Formula, Space group, Theory, Result
Ti6AuBi2, P-62m, DFT-r2SCAN, maximum integrated spin magnetization within an atomic sphere 0.56 μB
UPdGe, "Pnma, orthorhombic", DFT-r2SCAN, maximum integrated spin magnetization within an atomic sphere 2.38 μB; energy of the lowest competing magnetic order relative to the lowest altermagnetic order -120 meV per magnetic atom
SrMnOSe, P21/m, DFT-r2SCAN, maximum integrated spin magnetization within an atomic sphere 3.58 μB
NbV2Sb, "Ama2, orthorhombic", DFT-r2SCAN, maximum integrated spin magnetization within an atomic sphere 0.53 μB; avg. spin splitting (VBM − 1 eV to VBM) 0.020 eV; average spin splitting within 1 eV above the conduction band minimum 0.019 eV; energy of the lowest competing magnetic order relative to the lowest altermagnetic order -0.1 meV per magnetic atom
Ti7In5, "C2/m, monoclinic", DFT-r2SCAN, maximum integrated spin magnetization within an atomic sphere 0.99 μB
CuZn2(AsO4)2, P-1, DFT-r2SCAN, maximum integrated spin magnetization within an atomic sphere 0.69 μB
WCo2Ni, "I4/mmm, tetragonal", DFT-r2SCAN, maximum integrated spin magnetization within an atomic sphere 1.13 μB
Mn3Fe5, "Pmm2, orthorhombic", DFT-r2SCAN, maximum integrated spin magnetization within an atomic sphere 3.26 μB
MgMn5P3, Cmcm, DFT-r2SCAN, maximum integrated spin magnetization within an atomic sphere 3.40 μB; energy of the lowest competing magnetic order relative to the lowest altermagnetic order -79 meV per magnetic atom
BaMnGa2Ge, "P4/mmm, tetragonal", DFT-r2SCAN, maximum integrated spin magnetization within an atomic sphere 2.50 μB
Cs3RhCl7, P4/mbm, r2SCAN+rVV10, maximum integrated spin magnetization within an atomic sphere 0.58 μB; energy of the lowest competing magnetic order relative to the lowest altermagnetic order -4.5 meV per magnetic atom
Co2FeF8, "Fmm2, orthorhombic", r2SCAN+U, maximum integrated spin magnetization within an atomic sphere 4.02 μB
YTi2Ga2, I4/mmm, DFT-r2SCAN, maximum integrated spin magnetization within an atomic sphere 0.86 μB
Na3YU2Se6, "C2/m, monoclinic", r2SCAN+rVV10, maximum integrated spin magnetization within an atomic sphere 2.63 μB
Mn2RuSi, "F-43m, cubic", DFT-r2SCAN, maximum integrated spin magnetization within an atomic sphere 3.38 μB
Sc4CoIr, "C2/c, monoclinic", DFT-r2SCAN, maximum integrated spin magnetization within an atomic sphere 0.50 μB